With scalar-relativistic r2SCAN, we obtain for an isolated neutral Zn–Nb atom pair (lowest state identified, spin-unrestricted SCF) a ⟨S²⟩(R = 2.2 Å) of 8.79, a ⟨S²⟩(R = 2.4 Å) of 8.77 and a ⟨S²⟩(R = 2.6 Å) of 8.76.
With scalar-relativistic r2SCAN, we obtain for an isolated neutral Mg–Sc atom pair (lowest state identified, spin-unrestricted SCF) a ⟨S²⟩(R = 0.15 Å) of 3.75, a ⟨S²⟩(R = 0.2 Å) of 0.75, a ⟨S²⟩(R = 0.25 Å) of 0.75, a ⟨S²⟩(R = 0.3 Å) of 0.75, a ⟨S²⟩(R = 0.35 Å) of 0.75 and a ⟨S²⟩(R = 0.4 Å) of 0.76.
With scalar-relativistic r2SCAN, we obtain for an isolated pair of neutral Ta and W atoms (lowest electronic state found, spin-unrestricted) a ⟨S²⟩(R = 0.45 Å) of 1.77, a ⟨S²⟩(R = 0.5 Å) of 1.76, a ⟨S²⟩(R = 0.6 Å) of 0.75, a ⟨S²⟩(R = 0.7 Å) of 0.75, a ⟨S²⟩(R = 0.8 Å) of 0.76 and a ⟨S²⟩(R = 0.9 Å) of 0.75.
Calculations on an isolated neutral Mg–Br atom pair (lowest state identified, spin-unrestricted SCF) with scalar-relativistic r2SCAN yield a ⟨S²⟩(R = 0.5 Å) of 0.75, a ⟨S²⟩(R = 0.7 Å) of 0.76, a ⟨S²⟩(R = 0.8 Å) of 0.76, a ⟨S²⟩(R = 0.9 Å) of 0.76, a ⟨S²⟩(R = 1 Å) of 0.76 and a ⟨S²⟩(R = 1.1 Å) of 0.75.
Calculations on an isolated neutral N–Ag atom pair (lowest state identified, spin-unrestricted SCF) with scalar-relativistic r2SCAN yield a ⟨S²⟩(R = 0.15 Å) of 2.01, a ⟨S²⟩(R = 0.2 Å) of 2.01, a ⟨S²⟩(R = 0.25 Å) of 2.01, a ⟨S²⟩(R = 0.3 Å) of 2.01, a ⟨S²⟩(R = 0.35 Å) of 2.01 and a ⟨S²⟩(R = 0.4 Å) of 2.01.
With scalar-relativistic r2SCAN, we obtain for an isolated neutral Ar–Y atom pair (lowest state identified, spin-unrestricted SCF) a ⟨S²⟩(R = 0.6 Å) of 0.75, a ⟨S²⟩(R = 0.7 Å) of 0.75, a ⟨S²⟩(R = 0.8 Å) of 0.76, a ⟨S²⟩(R = 0.9 Å) of 0.75, a ⟨S²⟩(R = 1 Å) of 8.75 and a ⟨S²⟩(R = 1.1 Å) of 3.77.
With scalar-relativistic r2SCAN, we obtain for an isolated neutral Sr–Hf atom pair (lowest state identified, spin-unrestricted SCF) a ⟨S²⟩(R = 2.4 Å) of 6.06, a ⟨S²⟩(R = 2.6 Å) of 6.12 and a ⟨S²⟩(R = 2.8 Å) of 6.10.
Calculations on an isolated neutral S–Ni atom pair (lowest state identified, spin-unrestricted SCF) with scalar-relativistic r2SCAN yield a ⟨S²⟩(R = 1.1 Å) of 2.01, a ⟨S²⟩(R = 1.2 Å) of 2.01, a ⟨S²⟩(R = 1.3 Å) of 2.01, a ⟨S²⟩(R = 1.4 Å) of 2.01, a ⟨S²⟩(R = 1.5 Å) of 2.01 and a ⟨S²⟩(R = 1.6 Å) of 2.01.